According to r2SCAN, Lu$_{2}$O$_{2}$Te in P$\bar{3}$m1 has a ΔH$_{f}$ of -3.09 eV per atom.